| formula | system | method | remark | reaction energy (electronic) [eV] | ΔG_rxn (200 °C, each gas at 1 bar) [eV] | ΔG_rxn (300 °C, each gas at 1 bar) [eV] | ΔG_rxn (400 °C, each gas at 1 bar) [eV] |
|---|---|---|---|---|---|---|---|
| reaction MoH2(EtCp)2(g) + 2 (CH3)2NNH2(g) → Mo(s) + 2 CH3NCH2(g) + 6 C2H4(g) + 2 HCN(g) | - | rev-vdW-DF2 | this method missed its lab check, putting depositions too far uphill | 6.01 | -0.33 | -1.52 | -2.71 |
| reaction Ru(Me-amd)2(CO)2(g) + 2/5 (CH3)3CNH2(g) → Ru(s) + 16/5 CH3NHCHCH2(g) + 2 CO(g) + 3/5 N2(g) | Me-amd: N,N'-dimethylacetamidinate | rev-vdW-DF2 | this method missed its lab check, putting depositions too far uphill | 3.86 | 0.46 | -0.19 | -0.84 |